First-principles data

At the r2SCAN level, Sn₃Co₂Y₃ (Cmcm, #63) shows an occupation n_4d per Y atom of 2.1, a band center ε_4d − EF of occupied Y states of -2.05 eV, an occupation n_3d per Co atom of 7.8, a band center ε_3d − EF of occupied Co states of -1.92 eV, an occupation n_5s per Sn atom of 1.4 and a band center ε_5s − EF of occupied Sn states of -7.72 eV.
At the r2SCAN level, Rh₅RuNi₂ (I4/mmm, #139) shows an occupation n_3d per Ni atom of 8.7, a band center ε_3d − EF of occupied Ni states of -2.23 eV, an occupation n_4d per Ru atom of 7.2, a band center ε_4d − EF of occupied Ru states of -2.95 eV, an occupation n_4d per Rh atom of 8.2 and a band center ε_4d − EF of occupied Rh states of -3.07 eV.